Within PBEsol, zinc-blende InP (F-43m) is found to have a conduction-band effective mass of 0.04 mₑ. In the lab, it shows an electron mass of 0.078 m_e (298 K).

cubic strontium tin telluride Sr3SnTe4 (#221) was studied in PBEsol, where its conduction-band effective mass equals 0.11 mₑ.

chalcopyrite LiGaTe2 (I-42d) (at 1 GPa) was studied in LDA, where its conduction-band effective mass equals 0.44 mₑ.

Within r²SCAN+D4, periclase (MgO) is found to have a conduction-band effective mass of 0.37 mₑ.

Within rSCAN, trigonal yttrium aluminum nitride YAlN2 (#156) is found to have a conduction-band effective mass of 0.27 mₑ.

B3 AlAs (-1% uniaxial strain along [001]) was studied in PBE+D3 (remark: doubtful: the result may have an error that comes from the set-up or the analysis), where its conduction-band effective mass equals 0.34 mₑ. Measurements on unstrained AlAs (zincblende, F-43m) find an electron mass of 0.35 m_e (300 K).

monoclinic Al3BN4 (#8) was studied in LDA (remark: doubtful), where its conduction-band effective mass equals 0.73 mₑ.

zinc-blende SiC (+2% uniaxial strain along [110], other dimensions held) was studied in LDA, where its conduction-band effective mass equals 0.29 mₑ. In experiments on unstrained SiC (zincblende, F-43m), the electron mass is 0.31 m_e.

cubic perovskite CsCdBr3 (#221) was studied in PBEsol, where its conduction-band effective mass equals 0.14 mₑ.

Within LDA, tetragonal scandium aluminum nitride Sc2AlN3 (#139) (+4.5% uniaxial strain along [001], other dimensions held) (remark: doubtful: the gap is so narrow that the bands may be inverted) is found to have a conduction-band effective mass of 0.18 mₑ.

Within PBEsol, tetragonal Li2CN2 (#139) (+1.5% biaxial strain in the (001) plane) is found to have a conduction-band effective mass of 0.77 mₑ.

Within PBEsol, corundum-type In2S3 is found to have a conduction-band effective mass of 0.07 mₑ.

half-Heusler TiNiGe (#216) was studied in PBEsol, where its conduction-band effective mass equals 0.88 mₑ.

Within PBEsol, zinc-blende BP (F-43m) is found to have a conduction-band effective mass of 0.31 mₑ. Experimentally, it has an electron mass of 0.67 m_e (zincblende, 300 K).